PET-MAD-S 1.6 (machine-learned potential) run on NaLiHgF6 (P312) (remark: without LO-TO splitting) finished: highest Γ-point phonon frequency = 460 1/cm
HISS run on cubic Ca4Pd (No. 221) (remark: without LO-TO splitting) finished: highest Γ-point phonon frequency = 193 1/cm
DFT (PBEsol) run on tetragonal AlInN2 (No. 115), under uniaxial strain of +3% in the [100] direction, other dimensions fixed (remark: without LO-TO splitting) finished: highest Γ-point phonon frequency = 605 1/cm
DFT (PBEsol) run on tetragonal Ga4La (No. 139) (remark: without LO-TO splitting) finished: highest Γ-point phonon frequency = 237 1/cm